At the PBE level, the (010) surface plane of TiPdSi₂ [Pmn2₁] (11.4 Å thick film) shows a WF of 4.54 eV.
At the WC level, a (001)-oriented film of NiCu₄ (~11 Å thick ({311} of the parent cubic lattice), outermost Cu replaced by Al) shows a WF of 4.44 eV.
According to LDA, a (001)-oriented film of CuNi₃Sn₂ (t_film ≈ 13 Å, surface ∥ parent {001}_tet, Si replacing the outermost Sn) has a WF of 4.56 eV.
At the r2SCAN level, the (11-20) surface plane of rhombohedral perovskite LaCuO₃ (11.0 Å thick film) (remark: doubtful: the cells may differ in a second way, such as a distortion that only some of them made, so their differences needn't come from the stated change) shows a WF of 6.08 eV.
According to r2SCAN, the (010) surface plane of TiPtSi₂ [Pmn2₁] (10.9 Å thick film) has a WF of 4.13 eV.
At the r2SCAN+rVV10 level, the (110) surface plane of Cu (7.5 Å thick film) shows a WF of 4.56 eV. Experiment gives the (110) surface of Cu (Fm-3m) a work function of 4.7 eV (fcc, (110) face).
At the PBE level, the (110) surface plane of B2 HfRu [Pm-3m] (13.6 Å thick film) shows a WF of 4.27 eV.
According to r2SCAN+D3(BJ), a (111) film of K (about 12 Å thick) has a WF of 2.14 eV.
At the PBE+D3(BJ) level, a two-dimensional crystal of NbSnS₄ [C2/m] (1-layer slab) shows a WF of 5.66 eV.
According to PBE, the (11-20) surface of HfMoN2 [P-6m2] (5.4 Å film) has a WF of 3.43 eV.
According to PBEsol+D3(BJ), Pb on the Al site (next to 1 Ga and 3 Se) in a sheet of Al₂InGaTeSe₃ (site fraction 1/8) (remark: doubtful) has a WF of 4.75 eV.
According to PBEsol, the (11-20) surface plane of ordered Ta₀.₅Nb₀.₅C [R-3m] (7.9 Å thick film) has a WF of 4.16 eV.
According to PBEsol, the (001) surface of FeB-type YNi [Pnma] (10.8 Å film) has a WF of 3.17 eV.
At the PBEsol level, the (11-20) surface plane of NbAlN₂ [P-3m1] (4.3 Å thick film) shows a WF of 3.74 eV.
According to r2SCAN, a (0001)-oriented film of Ti (≈12-Å-thick layer) has a WF of 4.66 eV.
At the PBE level, the (001) surface plane of FeTi₂S₄ [C2/m] (15.0 Å thick film) (remark: doubtful) shows a WF of 4.81 eV.
According to r2SCAN, a (001) film of W2Mo5 (about 10 Å thick ({411} on the underlying cubic axes), with Nb for the outermost Mo) has a WF of 3.36 eV.
According to r2SCAN, the (001) surface plane of rutile RuO₂ (6.2 Å thick film) has a WF of 4.47 eV. In experiments on RuO2 (P42/mnm), the work function is 4.9 eV.
According to PBEsol, the (010) surface plane of TiTaAl₄ [Amm2] (5.9 Å thick film) has a WF of 4.36 eV.
According to PBE, the (100) surface plane of SrCu₂Sb₂ [P4/nmm] (6.9 Å thick film) has a WF of 4.08 eV.
At the PBEsol level, the (110) surface plane of Co₂Ag [I4/mmm] (7.5 Å thick film) shows a WF of 4.64 eV.
According to PBEsol, the (110) surface plane of Ni₃Sn₄ [C2/m] (7.6 Å thick film) has a WF of 4.54 eV.
At the PBE level, the (100) surface of Ti2SiGe [C2/m] (4.3 Å film) shows a WF of 3.64 eV.
At the r2SCAN level, the (100) surface plane of CoNiAl₂ [P2₁] (4.6 Å thick film) shows a WF of 4.70 eV.